Computed values

Task: estimate the DFT-r2SCAN result for orthorhombic LaY₂Pt₄ [Immm, no. 71].
Answer: reflectivity (450 nm) 51 %, reflectivity (550 nm) 46 %, reflectivity (633 nm) 42 % and reflectivity (650 nm) 41 %

Q: What does DFT-r2SCAN give for Ti5VRu6 [Immm]?
A: The reflectivity (450 nm) is 64 %, the reflectivity (550 nm) is 61 %, the reflectivity (633 nm) is 59 % and the reflectivity (650 nm) is 59 %.

Task: estimate the DFT-r2SCAN result for trigonal Ca₃Pd₉B₂As [P3̄m1, no. 164].
Answer: reflectivity (450 nm) 47 %, reflectivity (550 nm) 55 %, reflectivity (633 nm) 52 % and reflectivity (650 nm) 52 %

Task: estimate the DFT-r2SCAN result for IrPdIn2 [P4/mmm].
Answer: reflectivity (450 nm) 44 %, reflectivity (550 nm) 48 %, reflectivity (633 nm) 49 % and reflectivity (650 nm) 49 %